DFT results

Ta3B4 [Immm, orthorhombic] / PBEsol + Boltzmann transport (remark: the same calculation in r2SCAN missed its lab check) / a-axis electron mean free path at 295 K, ρλ/ρ_ph: 12.1 nm / b-axis electron mean free path at 295 K, ρλ/ρ_ph: 11.3 nm / electron mean free path λ along c at 295 K, from the ρλ product and the phonon-limited resistivity: 11.8 nm / current-weighted average electronic mean free path in the a direction at 295 K: 12.8 nm / electron mean free path along [010], weighted by contribution to the current, at 295 K: 12.2 nm / current-weighted electron MFP along c at 295 K: 12.6 nm